Simulation summary

## CdSiN2 (space group R3m), at 16 GPa
DFT (PBE) results
lowest q = 0 optical phonon frequency ν$_{opt}$ (minus sign if imaginary): 98.87 cm^-1

## As1 Ga2 In2 Sb3 (space group R3m)
PET-OMat-S (machine-learned potential) results
lowest q = 0 optical phonon frequency ν$_{opt}$ (minus sign if imaginary): 28.12 cm^-1

## rock-salt TiN, (001) biaxial strain, ε = +1.5%
DFT (PBE) results
lowest q = 0 optical phonon frequency ν$_{opt}$ (minus sign if imaginary): 461.0 cm^-1

## C2 Mn1 Ni1 O6 (space group R$\bar{3}$)
DFT (PBEsol) results
lowest q = 0 optical phonon frequency ν$_{opt}$ (minus sign if imaginary): 176.0 cm^-1